A C dopant on a N site (C_N) (next to 5 Ti and 1 Zr) in Nb₂Ti₂ZrN₅ (I4mm, #107) (1-in-25 replacement) was studied in MACE-MPA-0 (machine-learned potential), where its ΔE_sub equals 1.28 eV. Within HSE06, a Te dopant on a Br site (Te_Br) (site 3 of 5) in CuLi₄Br₅ (R3m, #160) (1-in-15 replacement) (remark: doubtful: it includes the strain energy of another functional's geometry) is found to have a ΔE_sub of 1.97 eV. A Ge dopant on a Pd site (Ge_Pd) in orthorhombic PdSi (1-in-16 replacement) was studied in HSE06, where its ΔE_sub equals 3.58 eV. A Cd dopant on a Ga site (Cd_Ga) (site 4 of 4) in Al₃Ga₄InSb₈ (R3m, #160) (1-in-16 replacement) was studied in TM (remark: doubtful: it includes the strain energy of another functional's geometry), where its ΔE_sub equals 0.73 eV. Within PBEsol, an As dopant on a Mg site (As_Mg) in cubic MgO₂ (1-in-16 replacement) (remark: doubtful: the cell's symmetry or starting geometry may have kept it from a lower structure) is found to have a ΔE_sub of 6.53 eV. A Cd dopant on a Cu site (Cd_Cu) in ZnCu₂RuY₄ (R-3m, #166) (1-in-8 replacement) was studied in HSE06, where its ΔE_sub equals -0.18 eV. A W dopant on a Bi site (W_Bi) in BiPtSe (P2₁3, #198) (1-in-8 replacement) was studied in r²SCAN, where its ΔE_sub equals 2.65 eV. In substituting for Sn in SnGe4 (C2/m) (1 in 6) was studied in PBEsol, where its ΔE_sub equals -0.05 eV. Within SevenNet-l3i5 (machine-learned potential), a P dopant on a Se site (P_Se) (site 2 of 4) in Mo₃NbSe₈ (P-6m2, #187) (1-in-24 replacement) (remark: doubtful: it includes the strain energy of another functional's geometry) is found to have a ΔE_sub of 0.48 eV. Within PBEsol, W substituting for Sn in Sr2SnO4 (P42/ncm) (1 in 4) is found to have a ΔE_sub of 0.36 eV. Within PET-OMAD-S+D3(BJ) (machine-learned potential), a Si dopant on a Bi site (Si_Bi) in BiSe₂ (P-1, #2) (1-in-12 replacement) is found to have a ΔE_sub of -0.29 eV. A Ru dopant on a vanadium site (Ru_V) in zircon VLuO₄ (1-in-6 replacement) was studied in PBEsol, where its ΔE_sub equals 7.34 eV. In substituting for Cd in K2CaCdSb2 (P-4m2) (1 in 4) was studied in PET-OMat-S (machine-learned potential), where its ΔE_sub equals 0.34 eV. Cl substituting for O in Na2LaO6I (R-3) (1 in 18) was studied in mBEEF (remark: doubtful: it includes the strain energy of another functional's geometry), where its ΔE_sub equals 1.48 eV. Within SevenNet-l3i5 (machine-learned potential), Ni substituting for Ge (site 1 of 2) in Y8Ge5Te (I-4) (1 in 10) is found to have a ΔE_sub of 1.72 eV. Within r²SCAN+rVV10, Mn substituting for Ti in ramsdellite TiO2 (Pnma) (1 in 16) is found to have a ΔE_sub of 3.98 eV. Within mBEEF, Na substituting for Mg (site 3 of 3) in Mg5P8 (C2/m) (1 in 20) (remark: doubtful: it includes the strain energy of another functional's geometry) is found to have a ΔE_sub of 1.25 eV. A Bi dopant on a Ca site (Bi_Ca) in HfY₂CaAs₄ (P2/m, #10) (1-in-4 replacement) was studied in HSE06, where its ΔE_sub equals 3.04 eV. A Co dopant on a Pt site (Co_Pt) (next to 3 Pt and 3 Te) in mitrofanovite Pt₃Te₄ (1-in-12 replacement) was studied in PBEsol, where its ΔE_sub equals 0.96 eV. V substituting for Ta in TiTaSn4 (I4/mcm) (1 in 4) was studied in HSE06, where its ΔE_sub equals -0.03 eV. Se substituting for Cu in CuBS2 (I-42d) (1 in 8) was studied in HSE06 (remark: doubtful: it includes the strain energy of another functional's geometry), where its ΔE_sub equals 4.15 eV. Within r²SCAN, a Re dopant on a W site (Re_W) (6-fold site) in W₂Hf (P6₃/mmc, #194) (1-in-24 replacement) is found to have a ΔE_sub of -0.67 eV. Within r²SCAN+rVV10, a Mn dopant on an Ir site (Mn_Ir) (site 1 of 3) in Ir₄TiLa₂Ge₃ (C222, #21) (1-in-12 replacement) is found to have a ΔE_sub of 0.87 eV. Within MACE-MPA-0 (machine-learned potential), an As dopant on a S site (As_S) in Mg₄STe₃ (Pmm2, #25) (1-in-4 replacement) is found to have a ΔE_sub of 1.87 eV. A S dopant on a Sb site (S_Sb) in Al₃GaN₂Sb₂ (Cmm2, #35) (1-in-8 replacement) was studied in HSE06, where its ΔE_sub equals -1.27 eV. Within HSE06, an In dopant on an Al site (In_Al) in Al₂Pd (Fm-3m, #225) (1-in-32 replacement) is found to have a ΔE_sub of 0.55 eV. Within BEEF-vdW, a Br dopant on a Se site (Br_Se) (site 5 of 5) in Hg₆SSe₅ (P1, #1) (1-in-10 replacement) (remark: doubtful: it includes the strain energy of another functional's geometry) is found to have a ΔE_sub of -0.53 eV. A Hf dopant on a Zr site (Hf_Zr) in Pt₃RhZr₂Si₄ (P-4m2, #115) (1-in-8 replacement) was studied in HSE06 (remark: doubtful: it includes the strain energy of another functional's geometry), where its ΔE_sub equals 0.37 eV. A Cd dopant on a Mn site (Cd_Mn) in MnCrV₃ (C2/c, #15) (1-in-6 replacement) was studied in HSE06, where its ΔE_sub equals 1.02 eV. Within PET-MAD-S 1.6 (machine-learned potential), a Ga dopant on an As site (Ga_As) in Ni₅SiAs (P4/mmm, #123) (1-in-4 replacement) is found to have a ΔE_sub of 0.47 eV. Mo substituting for Nb (site 1 of 5) in TiNb10 (C2/m) (1 in 30) was studied in PBEsol, where its ΔE_sub equals -0.23 eV. Pt substituting for Ni in NiCo2O4 (I41/amd) (1 in 4) was studied in r²SCAN (remark: doubtful: it includes the strain energy of another functional's geometry), where its ΔE_sub equals 3.49 eV.